According to r2SCAN+rVV10, rhombohedral P4N3Cl11 (R3, rhombohedral) has a mean atoms-in-molecules (AIM) charge on P of 3.20 e, a mean atoms-in-molecules (AIM) charge on N of -2.12 e and a mean atoms-in-molecules (AIM) charge on Cl of -0.58 e. As measured, Ag2GeS3 (orthorhombic, Cmc21) has a density of 4.828 g/cm³ (calculated from lattice parameters, X-ray). According to r²SCAN, Ag2GeS3 (P21/c) has a modulus of rigidity (G) of 13.1 GPa, a Young's modulus E of 35.3 GPa, a Poisson's ratio ν of 0.35, a density ρ of 4.78 g/cm³, a bulk modulus under hydrostatic loading of 38.6 GPa and an elastic anisotropy (universal index) of 0.17. At the r2SCAN+rVV10 level, rhombohedral Bi10Te3 (R-3m, rhombohedral) shows a Te 5p orbital occupancy per atom of 4.3 and a normalized first moment of the occupied Te 5p projected density of states about EF of -3.17 eV. At the r2SCAN+rVV10 level, cubic CaSe2 (Pa-3, cubic) shows an energy separation between the two highest valence bands of 0.00 eV.